Computed values

| Compound | Symmetry | System | Method | Remark | Result |
|---|---|---|---|---|---|
| ZnₓGe₁₋ₓTe (x = 0.629) | F-43m, No. 216 | randomly substituted solid solution | r2SCAN+rVV10 | The cell didn't keep the structure that is given, since its atoms moved up to 1.1 Å from their sites and it was strained by 12%, so its values are those of a distorted form | ΔHf -0.2 eV/atom |
| hafnon (HfSiO₄) | - | hydrogen in an interstitial position complexed with hydrogen in an interstitial position | r²SCAN | - | binding energy (> 0 is attractive) for Hᵢ• + Hᵢ• ⇌ (Hᵢ-Hᵢ)•• -0.24 eV; binding energy (> 0 is attractive) for Hᵢ′ + Hᵢ• ⇌ (Hᵢ-Hᵢ)× 1.60 eV; binding energy (> 0 is attractive) for Hᵢ′ + Hᵢ′ ⇌ (Hᵢ-Hᵢ)′′ 0.05 eV |
| CaV₃O₈(101) slab | C2/m, No. 12 | top layer O, then O and 2 O | r2SCAN+U | - | E_surf 0.5 J/m² |
| YCuTe₂ | P3m1, No. 156 | yttrium on the copper site | r2SCAN+rVV10 with HSE06 band edges | further charges may be stable | no. of unpaired electrons for defect charge +2 0.00; no. of unpaired electrons for defect charge +1 1 |
| Ba₂ZrTiO₆(210) slab | Fm-3m, No. 225 | top layer a half-occupied layer of Ba₂O₂, then ZrTiO₄, from the bulk band edges | r²SCAN | - | VBM depth below vacuum 5.8 eV |
| Sr₄SeS₃ | C2/m, No. 12 | nitrogen substitutional on sulfur, on the 4i (0.25, 0, 0.75) site | HSE06 | further charges may be stable | (2+/0) charge transition level above the VBM 0.80 eV; (2+/0) charge transition level below the CBM 2.48 eV; (0/1−) charge transition level above the VBM 1.70 eV; (0/1−) charge transition level below the CBM 1.57 eV |
| Y₂ScCrS₆(010) slab | P2₁/c, No. 14 | top layer S, then S and Y, from the bulk band edges | r²SCAN | - | VBM depth below vacuum 6.1 eV |
| SrRuO₄(001) slab | I4₁/a, No. 88 | top layer 2 O, then SrRu | r²SCAN | - | energy of occupied surface states above the valence band maximum 0.10 eV; isotropic surface stress f (tensile positive) 0.7 N/m |